Computed values

formula, space group, system, functional, remark, result
C4H5NO2 dissolved in water, -, "singlet, protonated at amide N; ligand, in any protonation state: succinimidate", B3LYP-D4/C-PCM with no outer waters, -, harmonic frequency of the highest-energy normal mode 3556 cm-1
Ge, Fd-3m, "ordered alloy with Si on 1 of 2 Ge sites, neutral GeSi cell of symmetry F-43m, in shear on (111) along [11-2], other stresses relaxed", r²SCAN, -, stored elastic energy under 21% shear deformation 127.0 meV atom⁻¹; stored elastic energy under 24.5% shear deformation 163.0 meV atom⁻¹; stored elastic energy under 28% shear deformation 200.0 meV atom⁻¹; stored elastic energy under 31.5% shear deformation 238.6 meV atom⁻¹; stored elastic energy under 35% shear deformation 277.8 meV atom⁻¹; stored elastic energy under 38.5% shear deformation 314.5 meV atom⁻¹
SiF2I2* → SiF2I* + I* step on the Ni-terminated δ-Ni2Si(100) slab (axes b < a < c), -, -, optB88-vdW//rev-vdW-DF2, the same calculation in rev-vdW-DF2 missed its lab check, barrier height from the adsorbed reactant to the transition state 0.28 eV; apparent activation energy relative to the gas-phase reactant -1.19 eV
"monoclinic Hf0.5Zr0.5O2, space group P21/c, doped with gallium (6.25% of cation sites) and containing 1.56% compensating oxygen vacancies", -, "lattice-matched to the polar phase's (001) plane under -3% biaxial strain, own minimum-energy orientation, cation disorder from a single Hf15Zr15Ga2O63 SQS", GGA-PBEsol, not checked against measurements, relative energy with respect to the ferroelectric Pca2_1 film -45.1 meV per formula unit
adsorbed OSiO on Al-terminated θ-CuAl2(001), -, -, r2SCAN+rVV10//rev-vdW-DF2, the same calculation in rev-vdW-DF2 missed its lab check; the surface itself rearranges, "formation energy referenced to gas-phase H2O, SiH4 and H2 -3.16 eV"
isolated Co adatom on Ru(0001) under 1.5% biaxial tensile strain, -, -, RPBE, the same calculation in r2SCAN+rVV10 missed its lab check on metal adatoms, "E_ads (vs. isolated atom, negative = bound) -3.614 eV"
atomic Cl adsorbed on a free monolayer of h-BN, -, 0.74 adsorbates per nm², HSE06-D3//r2SCAN+rVV10, not checked against measurements, adsorption energy (negative if bound) -0.51 eV; E_ads (vs. ½ Cl2) 0.80 eV
SiH2Cl(ads) → SiHCl(ads) + H(ads) on the Mo(110) surface, -, -, r2SCAN+rVV10//rev-vdW-DF2, not checked against measurements, reaction energy at infinite separation of the adsorbed species -0.46 eV
"borophosphosilicate glass (Si28B6P4O75, B:P:Si = 3:2:14)", -, "one CH4 molecule, most favorable site in one cell, center to nearest glass atom 2.91 Å before insertion, shortest contact after insertion 2.40 Å for H–O, no thermal motion", r2SCAN+rVV10, the glass is a bond-switching model, 13th highest harmonic frequency of the guest (host atoms fixed) 120 cm-1
SiO2 in the amorphous state, -, "one HF molecule, diffusion bottleneck of a single cell, in an Si10O10 ring, centered 2.34 Å from the closest atom of the guest-free glass, closest contact d(H–O) = 1.68 Å", transition-state theory on r2SCAN+rVV10, not checked against measurements; a learned potential made the glass; uncertain by an order of magnitude or more; a real film may be far more permeable, "log10 permeability coefficient (mol m⁻¹ s⁻¹ Pa⁻¹) for that cell at 200 °C, dilute gas -15.2; log10 permeability coefficient (mol m⁻¹ s⁻¹ Pa⁻¹) for that cell at 400 °C, dilute gas -15.1; log10 permeability coefficient (mol m⁻¹ s⁻¹ Pa⁻¹) for that cell at 900 °C, dilute gas -14.9"
Al3Sc, Pm-3m, "B trapped at a vacancy of Sc, B next to 4 Al and 1 Sc, including the vacancy's formation, B taken from α-rhombohedral B, removed Sc referred to the pure element", PBEsol on rescaled r2SCAN geometries, not checked against measurements; a site further from the vacancy may bind it more, solution energy without ZPE correction 4.03 eV
clean TiN(100), -, "inhibitor layer of N,N-dimethylaniline (bound by PhNMe2 → C8H10N* + ½ H2), lateral cell area 1.78 nm², 0.6 molecules per square nanometre", r2SCAN+rVV10, its electronic state is in doubt, van der Waals surface coverage 0.24; diameter of the largest gap in the layer 10.1 Å; mean height of the topmost atoms of the molecules above the surface 5.6 Å
amorphous In3GaZn2O8 capped with amorphous Al2O3, -, Ga atom (bonded to 5 O at 1.85 to 2.01 Å; 1.9 Å from the defect's centre; 0.8 Å into the amorphous In3GaZn2O8 from the interface) at an O vacancy (charge +2; 0.1 Å into the amorphous In3GaZn2O8 from the interface) in a stack, HSE06 ΔSCF, atoms' shifts narrowly missed their lab check; one small model of the interface; includes a wider rearrangement of the stack; atoms move off their sites, Ga 2p core-level shift relative to the same atom in the defect-free structure 0.53 eV
non-crystalline SiO2 with 1 mol of OH per 6 mol of Si (simulation cell Si36O75H6), -, "reaction Si-O + HCl → Si-Cl + H-O of one molecule with one Si-O bond, for one 1.64 Å Si–O bond chosen for its low-energy transition state, attacked Si coordinated by 4 O, leaving O by 2 Si, Si–O–Si angle 125°", r2SCAN+rVV10, not checked against measurements; the glass is a bond-switching model, encounter complex energy relative to the infinitely separated molecule and glass -0.43 eV
PCl3/α-Al2O3(0001) (clean surface), -, "not dissociated, surface concentration 0.73E14 cm-2", r2SCAN+rVV10, "at best metastable, as a reacted form is lower in r2SCAN+rVV10", surface deformation energy 0.10 eV; adsorbate contribution to the deformation energy 0.08 eV; interaction energy of adsorbate and substrate frozen in their adsorbed geometries -1.00 eV; nonlocal correlation contribution to the adsorption energy (dispersion) -0.28 eV; ΔZPE of adsorption 0.03 eV; highest adsorbate harmonic frequency 552 cm-1
gaseous GaI3, -, -, PBE0-D3(BJ), -, "interatomic distance between the central gallium atom and the iodine atom of the ligand 2.462 Å; IAO partial charge of the central Ga atom 0.28 e; q_Bader(Ga), central atom 1.08 e"